First-principles data

an N vacancy with added 2 F near the interface of SiO2 on the polar faces of GaN (1.3 Å into the GaN from interface 1, the Ga face, (0001), of GaN against SiO2) was studied in r2SCAN meta-GGA (remark: one site in one model; the defect moves or rebonds away from this site; includes a wider rearrangement of the stack; not checked against measurements), where its binding energy (positive if bound) relative to 2 separate atoms of interstitial F 4.9 Å into the GaN (Fermi level at the CBM of GaN) equals 5.46 eV.